monoclinic MnIn18Ga17As35Se (Pm) by r²SCAN+rVV10 → elastic shear modulus 35 GPa, elastic modulus 88 GPa